Simulation summary

Ca2CdO3 (space group C2/c)
functional: r²SCAN
mean atomic volume: 13 Å^3/atom

La7IrO12 (0001) (space group R-3)
functional: r²SCAN
remark: may be polar
surface energy per unit area: 1.0 J/m2

Th5N6F2 (space group R-3m)
functional: r²SCAN
ρ_calc: 10.01 g/cm^3
E_compound − E_competing phases: 10 meV atom⁻¹
energy of cohesion: 7.04 eV per atom

Gd25Mo3O48 (space group R-3)
functional: r²SCAN
remark: the magnetic order is undecided
maximum local moment m_max: 6.82 μ_B
spontaneous magnetization: 1.86 T
abs((N_↑ − N_↓)/(N_↑ + N_↓)) at EF: 100 %
energy of the lowest non-ferromagnetic order relative to the ferromagnetic state: 1 meV per magnetic atom

RhIrB2 (space group C2/m)
functional: r²SCAN
mean atomic volume: 10 Å^3/atom

Y3SiTe2 (space group C2/m)
functional: r2SCAN+rVV10
mean atomic volume: 28 Å^3/atom

LaNb7Cr16 (space group P-43m)
functional: r²SCAN
formation enthalpy: 0.3 eV per atom

Ni3GeBi (space group P-6m2)
functional: r2SCAN+rVV10
mean atomic volume: 15 Å^3/atom

Ba2As7Br (space group P2_1/m)
functional: r²SCAN
ρ_calc: 4.93 g/cm^3
E_compound − E_competing phases: 7 meV atom⁻¹
energy of cohesion: 3.41 eV per atom

CaBePH (space group P3m1)
functional: a search for surface states (r2SCAN)
calculated in-gap extent of unoccupied surface states below the bulk CBM: 0.21 eV
calculated band gap narrowing due to occupied surface states: 0.00 eV
calculated portion of the bandgap spanned by surface states: 0.21 eV

Hf3Ge2Nb2N4 (space group P-6m2)
functional: r²SCAN
bulk modulus: 221 GPa

tin nitride (space group I-43d)
functional: HSE
mean atomic volume: 15 Å^3/atom

TaWSi4 (111) (space group P4/mmm)
functional: r²SCAN
surface energy per unit area: 2.6 J/m2

Rb3(SH)2(SeH) (space group P2_1/m)
functional: r2SCAN+rVV10
ρ_calc: 2.81 g/cm^3
E_compound − E_competing phases: 15 meV atom⁻¹
energy of cohesion: 2.92 eV per atom

LiMg4RhF12 (space group P21212), (010) surface
functional: r²SCAN
energy of adsorption of CO using the density functional chosen for this attempt: -2.64 eV

Li2MgHfO4 (space group P2/c)
functional: HSE
calculated direct band gap: 6.77 eV

AlTiAsO6 (space group P42nm)
functional: HSE
calculated band-gap energy: 3.3 eV

Cu3B2O6 (space group P-1)
functional: r2SCAN+rVV10
specific surface energy of the easiest face in its most favourable termination: 0.33 J/m2

PtCuBe4 (space group F-43m)
functional: r²SCAN
formation enthalpy: -0.4 eV per atom

Mg3HgO2F4 (space group Ibca)
functional: HSE
calculated band-gap energy: 5.2 eV

sudburyite (PdSb) (space group P63/mmc), (11-20) surface
functional: r2SCAN+rVV10
E_vac − EF: 4.8 eV

Pd3S8 (space group R-3)
functional: r2SCAN+rVV10
bulk modulus: 81 GPa

LaTa3W2MoS12 (space group P3)
functional: HSE
calculated band-gap energy: 0.6 eV

TiNiAl2 (space group P4/mmm)
functional: r2SCAN+rVV10
ρ_calc: 4.85 g/cm^3
E_compound − E_competing phases: 15 meV atom⁻¹
energy of cohesion: 4.90 eV per atom
N(EF): 0.44 per eV per atom

Pb12Ti11TcO35F (space group Fmm2)
functional: HSEsol
remark: the magnetic order is undecided
maximum local moment m_max: 2.20 μ_B
spontaneous magnetization: 0.06 T

Tl4TiO4 (space group I-4)
functional: r²SCAN
net magnetization: 0.0 μ_B/atom

SrCeGd11Cu3O24 (space group P1)
functional: HSE
formation enthalpy: -2.9 eV per atom

La3AsN (space group Pnma)
functional: r²SCAN
ρ_calc: 6.64 g/cm^3
energy of cohesion: 5.19 eV per atom
N(EF): 0.588 per eV per atom

Li3CuHgZnSnSiS8 (space group P2)
functional: r²SCAN
ρ_calc: 3.78 g/cm^3
E_compound − E_competing phases: 14 meV atom⁻¹
energy of cohesion: 3.52 eV per atom

Na18LiMg17RhBi17 (space group Pm)
functional: r2SCAN+rVV10
formation enthalpy: -0.5 eV per atom

Cs2PdS (space group Cmcm)
functional: r²SCAN
mean atomic volume: 31 Å^3/atom

Cs4NaSnWO3F9 (space group R3m)
functional: derived from HSE06, and from the study of self-trapping (r2SCAN, with the carrier's self-interaction removed), with any spin-orbit correction
calculated band gap (including any spin-orbit correction) minus the self-trapped electron level depth: 1.43 eV